When Mg2Cd2Te3S (Cm) is calculated with MACE-MPA-0+D3(BJ) (machine-learned potential), the E_f is -0.69 eV/atom.

We ran r2SCAN+D3(BJ) on intermetallic Sc6Pd2GaSn3 (I4mm) and found that its E_f is -0.73 eV/atom.

We ran rev-vdW-DF2 on ZrTe2S (P21/m) and found that its E_f is -0.93 eV/atom.

When intermetallic SrIrZn2 (P63/mmc) is calculated with r²SCAN, the E_f is -0.34 eV/atom.

We ran PBEsol on In4AgAu3As8 (P-1) and found that its E_f is -0.09 eV/atom.

When V2SiN2S2 (P-6m2) is calculated with PBEsol, the E_f is -1.00 eV/atom.

When intermetallic Sr6Pt2Pd (P-31m) is calculated with PBEsol, the E_f is -0.51 eV/atom.

When CaAlGaB2O7 (R3c) is calculated with r²SCAN, the E_f is -2.84 eV/atom.

When K2Pb2Ge2O7 (P-3) is calculated with r²SCAN, the E_f is -1.79 eV/atom.

We ran vdW-DF on intermetallic Nb5WPtAl (Pmm2) (remark: doubtful: it includes the strain energy of another functional's geometry) and found that its E_f is -0.22 eV/atom.

When Zr2NbSi2 (P4/mbm) is calculated with SevenNet-l3i5 (machine-learned potential), the E_f is -0.84 eV/atom.

We ran r2SCAN+D3(BJ) on ZrGe3S2Se6 (P1) (remark: doubtful: it includes the strain energy of another functional's geometry) and found that its E_f is -0.50 eV/atom.